Task: estimate the PBE0-D3(BJ)//ωB97X-D3(BJ) result for H⁻ formation from gaseous SnH3(NH2) by electron-induced ion-pair dissociation, leaving SnH2(NH2)⁺ (remark: not checked against measurements).
Answer: thermodynamic energy threshold E_thr at 0 K 9.31 eV

Task: estimate the DFT (LDA) result for sphalerite-type Al0.75Sc0.25N with 6.25% Mg occupancy of the cation sites and a compensating vacancy fraction of 2.08% on the N sites (fully relaxed, single Al33Sc12Mg3N47 SQS) (remark: not checked against measurements).
Answer: energy above the wurtzite phase 116.9 meV per formula unit

Task: estimate the r2SCAN+rVV10 result for the reaction Ge2H6(g) → GeH3* + GeH3* (dissociative adsorption; the two halves go to facing atoms of two dimer rows) at whichever two nearby dimer atoms give the lowest path (bare Si and bare Si) on clean Si(001)-2×1 (2.36 nm² cell).
Answer: TS bond distance Ge-Si, shorter of the two bonds formed in the reaction 2.79 angstrom, distance between Ge and Si at the transition state, the longer of two bonds the reaction forms 3.08 angstrom, transition-state interatomic distance of the Ge–Ge bond broken in the reaction 2.58 angstrom and lower limit of the transition-state imaginary frequency 113 1/cm

Q: What does DFT-PBEsol give for orthorhombic LuNiAl2 in Cmcm (at the r2SCAN equilibrium geometry, lattice constants ordered a < c < b)?
A: The average Fermi velocity is 5.45 ×10⁵ m/s.

Q: What does HSE06-D3(BJ)//r2SCAN+rVV10 give for the etch step (*O)SiF3 + HF(g) → *OH + SiF4(g) (HF breaking the last Si-O back bond; once the site has reacted with 2 HF) on amorphous SiO2 with a surface OH concentration of 4.1 × 10¹⁴ cm⁻² (reactant-state bonds at one Si centre: r(Si–F) = 1.57/1.57/1.57 Å, r(Si–O) = 1.59 Å, cell area = 1.45 nm²) (remark: r2SCAN+rVV10 missed its lab check on barriers; one patch of a glass that a learned potential made; one site of one small amorphous model; the surface is metastable, as it has a lower form)?
A: The barrier height measured from the adsorbed state is 1.49 eV, the E_TS − E_separated reactants is 0.76 eV and the reverse activation energy from the adsorbed products is 0.98 eV.

Q: What does LAK on r2SCAN geometries give for a Zn atom (bonded to 6 O; 2.59 Å from the defect) at interstitial H (charge +1; as a hydroxyl; nearest metals Ga at 2.6 Å, In at 2.6 Å, Zn at 2.6 Å, Zn at 2.9 Å and Ga at 3.2 Å) in a-InGaZnO4 (remark: such values missed their lab check; a learned potential made the glass; includes a lasting rearrangement of the glass)?
A: The ⁶⁷Zn quadrupole coupling constant (C_Q) is -14.5 MHz.

Q: What does HSE06 ΔSCF on r2SCAN+rVV10 geometries give for a surface Hf atom (bonded to 3 F and 4 O; 2.7 Å below the surface's top heavy atom; one of 3 alike) of surface-fluorinated (-111)-oriented monoclinic HfO2 (fluorine areal density 18.3 nm⁻²) (remark: its lab check passed, but had no case like this; the surface is metastable, as it has a lower form; less sure for a transition metal in a compound)?
A: The Hf 4f7/2 CLS relative to the substrate component is 0.82 eV.

Q: What does r2SCAN+rVV10 give for a free-standing (01-12) film of 8 cation layers cut from α (corundum, R-3c) Ga2O3 (indexed on a 5.0 × 5.0 × 13.4 Å cell, with 1 HF taken up on each face per 27 Å² cell) (remark: not checked against measurements)?
A: The mean Bader charge of the cations in cation layer 1, counted inward from the surface and averaged over the two faces is 1.98 e, the mean Bader charge of the cations in cation layer 2, counted inward from the surface and averaged over the two faces is 1.96 e, the mean Bader charge of the cations in cation layer 3, counted inward from the surface and averaged over the two faces is 1.98 e and the mean Bader charge of the cations in cation layer 4, counted inward from the surface and averaged over the two faces is 1.98 e.

Q: What does DFT-r2SCAN give for an O dangling bond (backed by one Si) with added CH3 near the interface of SiO2 on Si(001) (4.0 angstroms inside the SiO2 (amorphous) from interface 1) (remark: one site in one model; shallow levels aren't counted; a lower structure may be missing)?
A: The thermodynamically stable charge state across the entire band gap of Si is 0.00 e.

Task: estimate the scalar-relativistic ωB97M-V result for a pair of neutral B and W atoms in vacuum (state: lowest found, energy reference: free atoms) (remark: not checked against measurements; lacks spin-orbit coupling, which matters here).
Answer: potential energy of interaction with the atoms 1.3 Å apart 6.352 eV, potential energy of interaction with the atoms 1.4 Å apart 2.342 eV, potential energy of interaction with the atoms 1.5 Å apart -0.016 eV, potential energy of interaction with the atoms 1.6 Å apart -1.136 eV and potential energy of interaction with the atoms 1.8 Å apart -2.266 eV

Task: estimate the binary-encounter-Bethe (BEB) theory on Hartree-Fock orbitals with an ωB97M-V threshold result for gaseous GeMeI (name: iodo(methyl)germanium) (remark: not checked against measurements).
Answer: total cross section for ionization by electron impact at 70 eV 12.1 Å², total cross section for ionization by electron impact at 100 eV 11.1 Å², total cross section for ionization by electron impact at 200 eV 8.07 Å², total cross section for ionization by electron impact at 500 eV 4.44 Å² and total cross section for ionization by electron impact at 1000 eV 2.62 Å²

Q: What does rev-vdW-DF2 on r2SCAN+rVV10 geometries give for one Ne atom in methyl-terminated OSG (SiCOH) with Me/Si = 1.0 (Si22C22O33H66 cell) (remark: not checked against measurements; the glass is a bond-switching model; in some cells the gas only turns or shifts at the saddle, or what the saddle joins is unconfirmed, or the barrier is only a lower bound for its path, or one of the path's saddles is unconfirmed, so the barrier may be too low)?
A: The median of E_TS − E_gas for permeation over 5 cells (TS: highest point of the easiest path through the glass, gas: free-gas reference state) is 0.23 eV and the activation energy for diffusion, from the most stable site to the top of the easiest path through the glass (median of 5 cells) is 0.33 eV.